ScZrZn4Ga2 (space group P-6m2); MACE-MPA-0 (machine-learned potential); modulus of rigidity (Hill average) 40.59 GPa; modulus of elasticity (Hill average) 104.8 GPa; elastic constant C11 147.2 GPa; elastic constant C12 81.51 GPa; elastic constant C13 52.68 GPa; elastic constant C33 104.4 GPa
Cu2HgSnS2Se2 (space group C2); PBEsol; modulus of rigidity (Hill average) 22.86 GPa; modulus of elasticity (Hill average) 61.69 GPa; Voigt-Reuss-Hill Poisson ratio ν_VRH 0.349; polycrystalline longitudinal elastic wave velocity v_l 3.991 km s⁻¹; shear sound speed (polycrystalline) 1.922 km s⁻¹; Debye temperature derived from elastic moduli 228.1 K
NaAgTe (space group F-43m); SevenNet-0 (machine-learned potential); modulus of rigidity (Hill average) 9.98 GPa; modulus of elasticity (Hill average) 27.07 GPa; elastic constant C11 45.30 GPa; elastic constant C12 24.48 GPa; elastic constant C44 9.70 GPa; Voigt-Reuss-Hill Poisson ratio ν_VRH 0.356
KZnSb (space group P4/nmm); LDA; modulus of rigidity (Hill average) 15.16 GPa; modulus of elasticity (Hill average) 39.09 GPa; elastic constant C11 59.68 GPa; elastic constant C12 21.64 GPa; elastic constant C13 19.16 GPa; elastic constant C33 42.87 GPa
Rb2PdH6 (space group Fm-3m); PET-OMAD-S (machine-learned potential); modulus of rigidity (Hill average) 7.37 GPa; modulus of elasticity (Hill average) 18.87 GPa; elastic constant C11 24.09 GPa; elastic constant C12 9.34 GPa; elastic constant C44 7.37 GPa; Voigt-Reuss-Hill Poisson ratio ν_VRH 0.279
SrLa2Cu (space group P4mm); PET-OMat-S (machine-learned potential); modulus of rigidity (Hill average) 14.53 GPa; modulus of elasticity (Hill average) 36.16 GPa; elastic constant C11 47.74 GPa; elastic constant C12 13.09 GPa; elastic constant C13 13.51 GPa; elastic constant C33 37.46 GPa
Ta2Mo3Ni (space group R-3m); PET-OMat-S (machine-learned potential); modulus of rigidity (Hill average) 65.88 GPa; modulus of elasticity (Hill average) 179.2 GPa; elastic constant C11 306.5 GPa; elastic constant C12 192.1 GPa; elastic constant C13 147.0 GPa; elastic constant C33 340.2 GPa
SrTe3 (space group P4/mbm); PET-OMat-S (machine-learned potential); modulus of rigidity (Hill average) 13.14 GPa; modulus of elasticity (Hill average) 35.08 GPa; Voigt-Reuss-Hill Poisson ratio ν_VRH 0.335; polycrystalline longitudinal elastic wave velocity v_l 2.999 km s⁻¹; shear sound speed (polycrystalline) 1.494 km s⁻¹; Debye temperature derived from elastic moduli 155.3 K
Cu4Sn2Se3STe2 (space group P1); MACE-MPA-0+D3(BJ) (machine-learned potential); modulus of rigidity (Hill average) 17.34 GPa; modulus of elasticity (Hill average) 47.37 GPa; Voigt-Reuss-Hill Poisson ratio ν_VRH 0.366; polycrystalline longitudinal elastic wave velocity v_l 3.731 km s⁻¹; shear sound speed (polycrystalline) 1.716 km s⁻¹; Debye temperature derived from elastic moduli 199.9 K
Ga3BN3As (space group P3m1); MACE-MPA-0 (machine-learned potential) (remark: doubtful: the cell is unstable against strain in DFT); modulus of rigidity (Hill average) 25.69 GPa; modulus of elasticity (Hill average) 69.65 GPa; elastic constant C11 186.6 GPa; elastic constant C12 115.8 GPa; elastic constant C13 23.54 GPa; elastic constant C33 101.7 GPa
stannite copper cadmium germanium selenide (space group I-42m); r2SCAN; modulus of rigidity (Hill average) 25.06 GPa; modulus of elasticity (Hill average) 66.56 GPa; elastic constant C11 87.05 GPa; elastic constant C12 55.82 GPa; elastic constant C13 53.71 GPa
Bi2Sb2SeSTe4 (space group P2/m); rVV10; modulus of rigidity (Hill average) 19.65 GPa; modulus of elasticity (Hill average) 49.54 GPa; ω_max(Γ) of the simulation cell 167.8 cm-1; mixing energy relative to BiSbSeTe2 and BiSbSTe2 in the P2/m structure 3.804 meV atom⁻¹; Voigt-Reuss-Hill Poisson ratio ν_VRH 0.260